Calculations on SrAg4Ge3 (P4/mmm) (on the lattice of SrZn4Ge3) with MACE-MPA-0 (machine-learned potential) yield a C44 of 18.15 GPa, a νH of 0.388, a longitudinal wave speed cL in a polycrystal of 4.024 km/s, a transverse wave speed cT in a polycrystalline solid of 1.719 km/s and a Debye temperature (elastic) of 213.4 K. Calculations on RaMgSbH (P3m1) (constrained to the RaMgAsH lattice) with PET-MAD-S 1.6 (machine-learned potential) yield a C44 of 27.87 GPa, a νH of 0.310, a longitudinal wave speed cL in a polycrystal of 3.568 km/s, a transverse wave speed cT in a polycrystalline solid of 1.872 km/s and a Debye temperature (elastic) of 214.5 K.